Simulation summary

PBEsol + dilute-defect thermodynamics run on TiSi (Pnma), 0.2 at% Si above stoichiometry (remark: the same calculation in r2SCAN missed its lab check on diffusion in compounds) finished: effective activation energy of Si vacancy diffusion along the c axis at 300 °C (formation + migration) = 6.88 eV, effective activation energy of Ti vacancy diffusion along the c axis at 300 °C (formation + migration) = 4.26 eV, Q_eff for c-axis diffusion via divacancies at 300 °C, E_f + Em = 5.87 eV, c-axis effective activation energy for diffusion mediated by Si interstitials at 300 °C, E_f + Em = 4.10 eV
RPBE + dilute-defect thermodynamics run on TiSi2 (Fddd), 0.2 at.% excess Si, with a the shortest axis and c the longest (remark: the same calculation in r2SCAN missed its lab check on diffusion in compounds) finished: effective diffusion activation energy along [100] at 300 °C, Si vacancy mechanism, sum of formation and migration energies = 3.69 eV, effective diffusion activation energy along [100] at 300 °C, Ti vacancy mechanism, sum of formation and migration energies = 4.00 eV, Ea,eff(Si_i, ∥a, 300 °C), formation plus migration = 1.44 eV, Ea,eff(Ti_i, ∥a, 300 °C), formation plus migration = 6.53 eV